First-principles data

compound; symmetry; system; functional; remark; result
3R-InSe; -; interstitial phosphorus atom; r2SCAN+rVV10; -; "closest phosphorus–selenium distance, charge state +1 2.33 Å; closest phosphorus–indium distance, charge state 0 2.47 Å; closest phosphorus–indium distance, charge state -1 2.45 Å"
sphalerite SeZn; -; zinc-site phosphorus; HSE06; -; "closest phosphorus–selenium distance, charge state 0 2.40 Å; distance of the P atom from the lattice site, charge 0 0.84 Å; closest phosphorus–zinc distance, charge state -1 2.38 Å; distance of the P atom from the lattice site, charge -1 0.88 Å"
hexagonal CdSe; -; cadmium-site phosphorus; r2SCAN+rVV10; -; "closest phosphorus–selenium distance, charge state +3 2.25 Å; distance of the P atom from the lattice site, charge +3 0.02 Å; closest phosphorus–selenium distance, charge state +1 2.32 Å; distance of the P atom from the lattice site, charge +1 1.62 Å"
cristobalite-like GeSe2; I-42d; P on Ge's site; DD-RSH-CAM; -; "closest phosphorus–selenium distance, charge state +1 2.22 Å; distance of the P atom from the lattice site, charge +1 0.01 Å; closest phosphorus–selenium distance, charge state -1 2.30 Å; distance of the P atom from the lattice site, charge -1 0.47 Å"
As2Se3; C2/m; P on As's site, on the 4i site with 3 Se neighbours at a mean 2.47 Å; HSE06; this charge state isn't settled; "closest phosphorus–selenium distance, charge state 0 2.27 Å; distance of the P atom from the lattice site, charge 0 0.12 Å; closest phosphorus–selenium distance, charge state -2 2.27 Å; distance of the P atom from the lattice site, charge -2 0.71 Å; closest phosphorus–selenium distance, charge state -4 2.26 Å; distance of the P atom from the lattice site, charge -4 0.72 Å"